First-principles data

bare (110)-oriented tantalum surface, ordered monolayer of the thiol C10H5F17S (R-SH → RS* + ½ H2, R = 1H,1H,2H,2H-perfluorodecyl), grafting density 3.72 molecules/nm², 2 per simulation cell
functional: rev-vdW-DF2
remark: this kind of calculation missed its lab check; such tilts were far too large
mean tilt of the tails from the surface normal: 18 degrees

amorphous mixed oxide of indium, gallium and zinc in the atomic proportions 2:2:1, O atom (bonded to 2 In and 1 Zn; 1.62 Å from the defect) at interstitial H (charge -1; as a hydroxyl; nearest metals Ga at 2.3 Å, In at 2.5 Å, In at 2.7 Å, In at 2.9 Å and Zn at 3.2 Å)
functional: r2SCAN
remark: such values missed their lab check; a learned potential made the glass; metals trap two of the electrons, and in HSE06 such forms are almost never as stable as charge +1
quadrupole coupling C_Q of ¹⁷O: 4.16 MHz
field-gradient asymmetry η: 0.27

an isolated pair of neutral Zr and Tc atoms, lowest electronic state found, relative to the separate atoms
functional: scalar-relativistic MP2
remark: not checked against measurements; less sure, as one determinant describes the pair poorly; far from CCSD(T), as second order isn't enough
interaction energy (1.5 Å apart): 4.713 eV
interaction energy (1.6 Å apart): -1.596 eV
interaction energy (1.8 Å apart): -7.001 eV
interaction energy (2 Å apart): -5.962 eV

gas-phase dissociative ionization e⁻ + n-C3F7I → C2F5⁺ + CF2I + 2 e⁻, parent molecule: heptafluoro-1-iodopropane
functional: ωB97M-V//ωB97X-D3(BJ)
thermochemical threshold energy at 0 K: 12.88 eV

O-site vacancy in a low-density amorphous InGaZnO4 model (5.24 g/cm³), mean of the values at the individual sites
functional: HSE06 + transition-state theory with r2SCAN prefactors
remark: a learned potential made the glass; not checked against measurements
log10 of the lowest-barrier hop's rate per second (charge +2, the vacancy moves, at 100 °C): 3.5
log10 of the lowest-barrier hop's rate per second (charge +2, the vacancy moves, at 250 °C): 6.3
log10 of the lowest-barrier hop's rate per second (charge +2, the vacancy moves, at 400 °C): 7.8

benzene adsorbed on hydroxylated α-Al2O3(0001), with 15.3 bridging OH per nm², non-dissociative adsorption, θ = 0.73 nm⁻²
functional: r2SCAN+rVV10
net Bader charge on the adsorbate: 0.03 e
vacuum level shift on adsorption: -0.04 eV

initially bare β-Si3N4(10-10), after replacing 2 N by 3 O at 6.0 places per nm², 1.32 nm² cell
functional: r2SCAN+rVV10
remark: from a provisional projection; the slab may be too thin
mean ICOHP of the intact back bonds to N before the modification (lifted surface Si bonded to 3 O of the added atoms): -9.50 eV
mean ICOHP of the intact back bonds to N after the modification (lifted surface Si bonded to 3 O of the added atoms): -8.01 eV

cubic diamond (carbon), Br_C defect, defects of charge +1 at 1×10²⁰ cm⁻³, 300 K, single-mode relaxation time approximation, no scattering by free electrons or holes
functional: r2SCAN + T-matrix and Boltzmann transport
remark: this method missed its lab check on dopants that give free carriers
phonon frequency (below which 50% of the heat is carried): 5.4 THz
phonon mean free path (below which 50% of the heat is carried): 380 nm

Si32C16O48H32 supercell representing OSG (SiCOH) with one CH2 bridge per three oxygen bridges, reaction Si-C + H2 → Si-H + H-C of one molecule with one Si-C bond, representative scissile bond of 1.86 Å, attacked Si center bearing 2 O and 2 C, departing C bearing 2 H and 2 Si, angled 107°, 110° and 115° from that bond
functional: transition-state theory on r2SCAN+rVV10
remark: not checked against measurements; the glass is a bond-switching model; other bonds change too; may be several orders of magnitude too high; no tunnelling or back reaction
log10 of the rate constant in s⁻¹ (once the molecule is beside the bond, 25 °C): -39.2
log10 of the rate per bond in s⁻¹ (in equilibrium with the gas at 1 bar, 25 °C): -44.2

bare W(110), reaction Ru(tmm)(CO)3 → Ru(tmm)(CO)3* (between the inhibitors; Ru(tmm)(CO)3 = tricarbonyl(trimethylenemethane)ruthenium) at a full inhibitor layer of ethanol (bound by EtOH → C2H5O* + ½ H2; 6.7 per nm²), less one molecule per cell,, 1.48 nm² cell, gas at 10 Pa
functional: transition-state theory on optB88-vdW//r2SCAN+rVV10
remark: not checked against measurements; a structure isn't fully relaxed; from a constrained structure, not a true saddle; the inhibitors move aside, over an unknown barrier; the reference layer relaxed to a lower form; the top may be a constrained point on the way into the layer; with estimated vibrations
log10 of the net rate per site in s⁻¹, ignoring competing reactions (150 °C): -14.6
log10 of the net rate per site in s⁻¹, ignoring competing reactions (250 °C): -12.4
log10 of the net rate per site in s⁻¹, ignoring competing reactions (350 °C): -10.9

silicon-I, H_i–O_i, charge 0, spin 1/2, about Cs symmetry, nucleus: O with 2 Si at 1.62 to 1.65 Å, part of the defect, 2.99 Å from the atom with the most spin
functional: HSE06
remark: this charge is never the stable one; probably depends on the cell's size
isotropic ¹⁷O hyperfine coupling a: -8.95 MHz
axial ¹⁷O hyperfine coupling b (A∥ = a + 2b): -0.10 MHz
quadrupole coupling eQVzz/h of ¹⁷O: -4.66 MHz
field-gradient asymmetry η: 0.60
net spin on the atom (in its Voronoi cell): 0.014 electrons
net s spin on the atom (in its PAW sphere): 0.001 electrons

monoclinic HfO2 [P21/c], interstitial Cu, charge +2, spin 1/2, about Ci symmetry, nucleus: Cu with 4 O at 1.90 to 1.91 Å and 2 Hf at 2.55 Å, part of the defect and with the most spin
functional: PBEsol on HSE06 geometries
net spin on the atom (in its Voronoi cell): 0.510 electrons

reaction Al(CH3)3* + CuCl* → Al(CH3)3Cl* + Cu* on Cu(111)
functional: harmonic transition-state theory on optB88-vdW//rev-vdW-DF2
remark: the same calculation in rev-vdW-DF2 missed its lab check on barriers; the path may rise further; a lower minimum than the products' lies just after the saddle; only an estimate, as no saddle converged
log10 of the backward rate constant in s⁻¹ (300 °C, per site at unit coverages): 13.1

methylated amorphous SiO2 (a model of SiOCH), with 2.8 Si-CH3 and 1.4 OH per nm², reaction O-H* + MoO2Br2 → O-MoOBr2(OH)*, 1.45 nm² cell
functional: r2SCAN+rVV10
remark: this method missed its lab check on barriers; one patch of a glass that a learned potential made; the slab may have a lower form
activation barrier (from the adsorbed state): 1.07 eV
transition-state energy (relative to the separated reactants): 0.37 eV

H-transfer step from adsorbed COH to the Mo(321) surface, COH* → CO* + H*
functional: harmonic transition-state theory on optB88-vdW//rev-vdW-DF2
remark: the same calculation in rev-vdW-DF2 missed its lab check on barriers
log10 of the forward rate constant in s⁻¹ (200 °C): 9.3
log10 of the forward rate constant in s⁻¹ (300 °C): 9.9
log10 of the forward rate constant in s⁻¹ (400 °C): 10.4
log10 of the backward rate constant in s⁻¹ (300 °C, per site at unit coverages): -2.4

bare TiSi2(001) in the C54 phase, tricarbonyl(trimethylenemethane)ruthenium adsorbed on a full inhibitor layer of bis(dimethylamino)dimethylsilane (bound by SiMe2(NMe2)2 → SiC4H12N* + C2H6N*; 1.3 per nm²), less one molecule per cell,, surface cell area 1.57 nm², p = 10 Pa
functional: transition-state theory on optB88-vdW//r2SCAN+rVV10
remark: not checked against measurements; the slab has a lower form; with estimated vibrations
log10 of the equilibrium fractional coverage by the intact molecule, ignoring reactions (250 °C): 0.0